Compound	Symmetry	Theory	Result	observed
Nb6PbSi	F4132	r²SCAN	density 9.15 g/cc; signed distance to the hull of all other phases (positive above) 38 meV/atom; cohesive energy 5.97 eV/atom; density of states at the Fermi level 1.11 per eV per atom	-
MgO	P63/mmc	r²SCAN	density 3.60 g/cc; signed distance to the hull of all other phases (positive above) 14 meV/atom; cohesive energy 5.23 eV/atom	MgO (periclase, Fm-3m): density 3.56 g/cm³ (listed as specific gravity); MgO (rocksalt, Fm-3m): cohesive energy 5.13 eV per atom
Pa3Tc2RhSn3	P-6	r²SCAN	density 11.72 g/cc; signed distance to the hull of all other phases (positive above) 50 meV/atom; cohesive energy 5.69 eV/atom; density of states at the Fermi level 0.69 per eV per atom	-
TlBaVO4	Pnma	r²SCAN	density 6.21 g/cc; signed distance to the hull of all other phases (positive above) -4 meV/atom; cohesive energy 5.47 eV/atom	-
Ti2Ta2WN6	C2/m	PBEsol	density 10.64 g/cc; signed distance to the hull of all other phases (positive above) 36 meV/atom; density of states at the Fermi level 0.15 per eV per atom	-
HfTaP2	P63/mmc	r²SCAN	density 10.38 g/cc; signed distance to the hull of all other phases (positive above) 319 meV/atom; cohesive energy 6.19 eV/atom; density of states at the Fermi level 0.53 per eV per atom	-
La3Ag3Sc4Ge6O24	I4122	r²SCAN	density 5.55 g/cc; signed distance to the hull of all other phases (positive above) 7 meV/atom; cohesive energy 5.76 eV/atom	-
CoIrSb6	Pmmn	r²SCAN	density 8.36 g/cc; signed distance to the hull of all other phases (positive above) 9 meV/atom; cohesive energy 3.65 eV/atom	-
BaAgCuSiTe4	P31	r²SCAN	density 5.52 g/cc; cohesive energy 3.45 eV/atom	-
MgNi	P4/mmm	PBEsol	density 5.06 g/cc; signed distance to the hull of all other phases (positive above) 76 meV/atom; density of states at the Fermi level 0.56 per eV per atom	-
ZrRu2	P63/mmc	r²SCAN	density 9.93 g/cc; signed distance to the hull of all other phases (positive above) 79 meV/atom; cohesive energy 6.48 eV/atom; density of states at the Fermi level 0.95 per eV per atom	-
Al6W3O16	P-1	r2SCAN+U	density 6.34 g/cc; signed distance to the hull of all other phases (positive above) 20 meV/atom	-
Be2SiS4	I-42m	r2SCAN+rVV10	density 2.45 g/cc; cohesive energy 4.56 eV/atom	-
In3VO4	P63	r2SCAN+U	density 4.73 g/cc; signed distance to the hull of all other phases (positive above) 192 meV/atom	-
Mg4NiO5	P63/mmc	r2SCAN+U	density 4.22 g/cc; signed distance to the hull of all other phases (positive above) 19 meV/atom	-
LaPtIr2O6	Cmmm	r²SCAN	density 10.86 g/cc; cohesive energy 5.55 eV/atom; density of states at the Fermi level 0.313 per eV per atom	-
KCdP3	P212121	r²SCAN	density 3.38 g/cc; signed distance to the hull of all other phases (positive above) 102 meV/atom; cohesive energy 2.71 eV/atom	-
Ba6IrAu	C2	r²SCAN	density 4.78 g/cc; signed distance to the hull of all other phases (positive above) -14 meV/atom; cohesive energy 3.21 eV/atom; density of states at the Fermi level 0.58 per eV per atom	-
alpha-quartz SiO2	P3121	r²SCAN	density 2.63 g/cc; signed distance to the hull of all other phases (positive above) -390 meV/atom; cohesive energy 6.47 eV/atom	density 2.65 g/cm³ (α-quartz (low quartz)), cohesive energy 446 kcal/mol (quartz, 298 K)
CaAlB3O7	P3m1	r²SCAN	density 3.49 g/cc; signed distance to the hull of all other phases (positive above) 238 meV/atom; cohesive energy 6.40 eV/atom	CaAlB3O7 (johachidolite, Cmme): density 3.37 g/cm³ (measured specific gravity)
Sr3Pb2Ti6SnO18	P3m1	r²SCAN	density 6.18 g/cc; cohesive energy 6.09 eV/atom	-
TlLa2VMo2O12	P-1	r²SCAN	density 5.64 g/cc; signed distance to the hull of all other phases (positive above) 10 meV/atom; cohesive energy 6.05 eV/atom	-
BeSiN2	P-4m2	r2SCAN+rVV10	density 3.28 g/cc; signed distance to the hull of all other phases (positive above) 9 meV/atom; cohesive energy 6.02 eV/atom	BeSiN2 (wurtzite, P63mc): density 3.12 g/cm³ (pycnometric)
KZr2Ni2Bi3	P-3m1	r²SCAN	density 7.89 g/cc; cohesive energy 4.04 eV/atom; density of states at the Fermi level 0.317 per eV per atom	-